With r2SCAN+rVV10, we obtain for an O atom (bonded to 3 Cu of the surface) of reacted N2O (split into N2 (on Cu) and O (on Cu)) on pristine Cu(111) (coverage 1.14 per nm²) (remark: other products may be lower) a shortest adsorbate–surface O–Cu distance of 1.87 angstrom, a longest adsorbate–surface O–Cu bond of 1.88 angstrom and a height relative to the topmost heavy atom of the surface before adsorption of 1.1 angstrom.
With r2SCAN+rVV10, we obtain for a surface O atom (bonded to H and Si, and to Zr of the adsorbate; level with the adsorbate-free surface's top heavy atom) beside the adsorbed product of the step Zr-O-H* + Hf(NMe2)4 → Zr-O-Hf(NMe2)3* + HNMe2 (earlier: ZrCl4 binds at O-H and loses Cl as HCl, then H2O replaces the grafted group's Cl with OH, releasing HCl (three times)) on α-cristobalite SiO2(101) slab with single (Q3) silanols at a coverage of 4.9 nm⁻² (coverage 0.61 per nm²) (remark: the product may have lower forms) a bond length d(O-H) of 0.97 angstrom, a bond length d(O-Si) of 1.66 angstrom and a bond length between surface O and adsorbate Zr of 2.33 angstrom.
Calculations on an adlayer of PF3 on Si-terminated PtSi(011) (axes b < a < c) (1.58 nm² cell) with rev-vdW-DF2 (remark: not checked against measurements; lies above a mixture of thinner and denser layers in rev-vdW-DF2) yield an average adsorption energy per adsorbate at a coverage of 1.3 nm⁻² (negative if bound) of -0.33 eV, an average adsorption energy per adsorbate at a coverage of 1.9 nm⁻² (negative if bound) of -0.33 eV, an average adsorption energy per adsorbate at a coverage of 2.5 nm⁻² (negative if bound) of -0.46 eV, an average adsorption energy per adsorbate at a coverage of 3.2 nm⁻² (negative if bound) of -0.47 eV, an average adsorption energy per adsorbate at a coverage of 3.8 nm⁻² (negative if bound) of -0.51 eV and an average adsorption energy per adsorbate at a coverage of 4.4 nm⁻² (negative if bound) of -0.47 eV.
Calculations on a Cl atom (bonded to Al and 2 Ru of the surface; one of 2 alike) of reacted Cl2 (split into 2 × Cl (on Al and Ru)) on RuAl(110) (clean surface) (coverage 1.00 per nm²) with r2SCAN+rVV10 (remark: other products may be lower) yield a Cl(adsorbate)-Al(surface) bond distance of 2.38 angstrom, a shortest adsorbate–surface Cl–Ru distance of 2.46 angstrom, a longest adsorbate–surface Cl–Ru bond of 2.51 angstrom and a height relative to the topmost heavy atom of the surface before adsorption of 1.9 angstrom.
Calculations on the gold–nitrogen complex (Au(Si)–N(Si)) in Si (charge 0, spin 1, about C3v symmetry, nucleus: Si with 4 Si at 2.34 to 2.36 Å, 3.82 Å from the atom with the most spin, mean of 3 alike) with PBEsol on HSE06 geometries (remark: the ground state is unsure) yield an atomic spin population (Voronoi partitioning) of 0.010 electrons.
With r2SCAN, we obtain for a titanium interstitial (Ti(i)) in FeSi-type RuSi (remark: the guest may have taken a host atom's site; may be far off, from a poor partition) a QTAIM charge of the Ti atom with the defect in the +2 charge state of 1.43 e.
With DD-PBE0 on HSE06 geometries, we obtain for a boron interstitial (B(i)) in 4H-SiC (space group P63mc) (4H polytype, charge +2, spin 1/2, about C3v symmetry, nucleus: C with 4 Si at 1.87 to 1.89 Å, 2.92 Å from the atom with the most spin, mean of 3 alike) an isotropic ¹³C hyperfine coupling constant of 5.21 MHz, a dipolar ¹³C hyperfine coupling constant T (A∥ = a_iso + 2T) of 1.39 MHz and an atomic spin population (Voronoi partitioning) of 0.013 electrons.
With r2SCAN+rVV10, we obtain for Sc single atom on pristine 1H-phase WS2 monolayer, free-standing (remark: not checked against measurements; assumes that the spin changes freely) a through-sheet diffusion barrier from where the atom lands of 3.88 eV.